First-principles data

| compound | symmetry | system | functional | remark | result |
|---|---|---|---|---|---|
| SiH3CH2CHCH2* → SiH2CH2CHCH2* + H* on Co/Si-terminated CoSi(100) | - | - | RPBE//rev-vdW-DF2 | the barrier may be too low, as DFT didn't follow the whole path; it probably has a faster way to split | activation barrier from the adsorbed reactant 0.31 eV; energy of the transition state relative to the gas-phase reactant -0.72 eV |
| Se_S defect in a free-standing 1T-PtS2 monolayer | - | - | rev-vdW-DF2 | - | most stable charge with Fermi level in mid gap 0.00 e |
| Al8Mo3 | C2/m | Mo on Al's site, the 4i Al site whose nearest neighbor is Mo at 2.55 Å, cell with β = 101° | r2SCAN + dilute-defect thermodynamics | not checked against measurements | effective formation energy at low temperature (stoichiometric crystal) 2.23 eV |
| wurtzite gallium nitride | P63mc, No. 186 | N antisite on the Ga site, charge -1, spin 1/2, about Cs symmetry, nucleus: Ga with 4 N at 1.85 to 1.97 Å, 3.65 Å from the atom with the most spin, mean of 2 alike | PBEsol on HSE06 geometries | the isotropic part lacks core polarization | isotropic ⁶⁹Ga hyperfine coupling a -12.7 MHz; axial ⁶⁹Ga hyperfine coupling b (A∥ = a + 2b) -0.65 MHz |
| a-Si3N4 with 4.3 NH2/nm² and 4.3 NH/nm² | - | reaction N-H* + Ru(tmm)(CO)3 → N-Ru(CO)3(tmm·H)* (Ru(tmm)(CO)3 = tricarbonyl(trimethylenemethane)ruthenium) at a full inhibitor layer of CF3COOH (bound by CF3COOH + NH2* → C2O2F3* + NH3; 3.4 per nm²), less one molecule per cell,, surface cell area 1.16 nm², p = 10 Pa | transition-state theory on r2SCAN+rVV10 | not checked against measurements; from a constrained structure, not a true saddle; its edge-sharing tetrahedra may be unusually reactive; one patch of a glass that a learned potential made; the slab has a lower form; the true top may be higher; with estimated vibrations | Arrhenius activation energy of the reaction from the adsorbed state (250 °C) 1.15 eV; log10 of the prefactor of the reaction from the adsorbed state in s⁻¹ (250 °C) 13.2; log10 of the rate constant of the reaction from the adsorbed state in s⁻¹ (250 °C) 2.1; log10 of the reverse rate constant in s⁻¹ (250 °C) 8.5; log10 of the forward rate per site in s⁻¹, ignoring the reverse reaction (250 °C) -4.9 |
| adlayer of iPr-dad on Co(0001) | - | 1.33 nm² cell, iPr-dad: 1,4-diisopropyl-1,4-diazabutadiene | rev-vdW-DF2 | not checked against measurements; a forced packing, past saturation | mean adsorption energy per adsorbate (negative if bound) (3.0 per nm²) -0.55 eV |
| extra H atom at an interstitial site near the amorphous HfO2/amorphous InGa3Zn2O8 interface | - | 3.4 Å from interface 2 in a-HfO2, bonded to 1 O for q = +1 and to 2 Hf for q = -1, EF at the VBM of a-InGa3Zn2O8, relative to H2 molecules | HISS | one site in one model; not checked against measurements | formation energy (charge +1) -3.44 eV; formation energy (charge 0) 2.49 eV; formation energy (charge -1) 5.06 eV |
| alpha-quartz silica | - | Os-on-Si substitution, N↑ − N↓ equivalent to 2 μB at q = -2 and 3 μB at q = -3 | DD-r2SCAN + one-dimensional multiphonon theory with HSE06 coupling | a lower electronic state was found; an unsure charge correction; the repulsion is overstated; such values missed their lab check badly, and real capture can be far faster | direct multiphonon capture cross-section at 300 K (electron capture at charge -2) 1e-22 cm² |
| amorphous indium gallium zinc oxide with an atomic ratio of In:Ga:Zn = 5:1:3 | - | Zn atom (bonded to 4 O at 1.93 to 2.04 Å) (the higher in coupling of 2 such), quenched structure 3, no defects | r²SCAN | such values missed their lab check; a learned potential made the glass | quadrupole coupling C_Q of ⁶⁷Zn 20.3 MHz; field-gradient asymmetry η 0.33 |
| gas-phase reaction MgMe2 + H2O → MgMe(OH) + CH4 | - | - | PBE0-D3(BJ) | not checked against measurements | reaction enthalpy at 298 K -130.9 kJ/mol; reaction entropy at 298 K and 1 bar -4 J/(mol K) |
| the gas-phase dissociative electron attachment e⁻ + Si(nBu)F3 → Si(nBu)F2⁻ + F | - | - | B2GP-PLYP-D3(BJ)//ωB97X-D3(BJ) | not checked against measurements | thermochemical threshold energy at 0 K 5.46 eV |
| gaseous N2 | - | name: nitrogen | ωB97X-D3(BJ) | - | zero-point energy 0.155 eV; harmonic wavenumber 2493 cm-1 |